{"compound": "free-standing α-PbO₂-type (Pbcn) TiO₂(100) slab with 6 cation layers", "system": "indexed on a 4.5 × 5.5 × 4.9 Å cell, with 1 H2O taken up on each face per 27 Å² cell", "method": "r2SCAN+rVV10", "remark": "not checked against measurements", "longitudinal surface stress along the 4.88 Å edge of the surface cell (negative if compressive) [N/m]": -3.29, "surface stress perpendicular to the 4.88 Å cell edge (tensile positive) [N/m]": -0.80, "shear surface stress along the 4.88 Å cell edge (absolute value) [N/m]": 0.29}